Computed values

4H-SiC, Cl-on-C substitution neighboring a Ti-on-Si substitution, 4H polytype, charge +2, spin 1/2, on the quasi-cubic site of C and the quasi-cubic site of Si, about Cs symmetry, nucleus: Si with 4 C at 1.85 to 1.94 Å, 2.67 Å from the atom with the most spin, mean of 2 alike; HSE06 (remark: the isotropic part lacks core polarization); isotropic hyperfine constant a(²⁹Si): -19.5 MHz; anisotropic ²⁹Si hyperfine constant b (A∥ = a + 2b): -0.92 MHz